DFT results

| Formula | Symmetry | Case | Functional | Remark | Result |
|---|---|---|---|---|---|
| Pd$_4$Cu$_3$In$_2$ | C2/m | (100) surface plane, 8.0 Å slab | DFT (LDA) | - | density of states within about 0.2 eV of the Fermi level 0.462 states/eV per atom |
| Sc$_6$Ag$_5$Sn | Immm | (001) surface plane, 14.4 Å slab | hybrid DFT (HSE06) | - | density of states within about 0.2 eV of the Fermi level 0.624 states/eV per atom |
| Ag$_3$ZnAl$_6$ | P$\bar{3}$m1 | - | DFT (r2SCAN) | - | density of states within about 0.2 eV of the Fermi level 0.279 states/eV per atom |
| ZrIr$_2$Zn | Fm$\bar{3}$m | (110) surface plane, 4.4 Å slab | DFT (PBEsol) | - | density of states within about 0.2 eV of the Fermi level 0.599 states/eV per atom |
| TiCoNi$_4$Al$_4$ | Cm | (010) surface plane, 8.1 Å slab | mBEEF | - | density of states within about 0.2 eV of the Fermi level 0.596 states/eV per atom |
| Ti3Pd4 | I4/mmm | (001) surface, 10.2 Å film | hybrid DFT (HSE06) | - | density of states within about 0.2 eV of the Fermi level 0.712 states/eV per atom |
| YZn$_2$Ga$_2$ | I4/mmm | - | DFT (r2SCAN) | - | density of states within about 0.2 eV of the Fermi level 0.220 states/eV per atom |
| Ag2CuAl2 | R-3m | (10-11) surface, 7.4 Å film | hybrid DFT (HSE06) | - | density of states within about 0.2 eV of the Fermi level 0.374 states/eV per atom |
| TiVAl$_2$ | I4/mmm | - | r2SCAN+D3(BJ)-ATM | - | density of states within about 0.2 eV of the Fermi level 0.605 states/eV per atom; mean Fermi velocity 3.779 10⁵ m/s |
| BaNiSn | P213 | (001) surface, 13.7 Å film | optB86b-vdW | - | density of states within about 0.2 eV of the Fermi level 0.520 states/eV per atom |
| Ti$_2$CF$_2$ | P$\bar{3}$m1 | - | rVV10 | - | density of states within about 0.2 eV of the Fermi level 0.387 states/eV per atom |
| Zr$_2$Nb$_2$Pd | I4/mmm | (101) surface plane, 9.8 Å slab | DFT (PBEsol) | - | density of states within about 0.2 eV of the Fermi level 1.054 states/eV per atom |
| Y$_5$GaAl$_4$ | P4/mmm | (110) surface plane, 7.5 Å slab | hybrid DFT (HSE06) | - | density of states within about 0.2 eV of the Fermi level 0.658 states/eV per atom |
| PtSTe | P2$_1$/m | (010) surface plane, 13.6 Å slab | TM | - | density of states within about 0.2 eV of the Fermi level 0.356 states/eV per atom |
| Mg$_6$PtAg$_2$ | P$\bar{3}$m1 | (10$\bar{1}$0) surface plane, 8.1 Å slab | r2SCAN+SOC | doubtful: the cells may differ in a second way, such as a distortion that only some of them made, so their differences needn't come from the stated change | density of states within about 0.2 eV of the Fermi level 0.418 states/eV per atom |
| WTi$_2$VC$_4$ | R3m | (11$\bar{2}$0) surface plane, 6.0 Å slab | DFT (PBEsol) | - | density of states within about 0.2 eV of the Fermi level 0.485 states/eV per atom |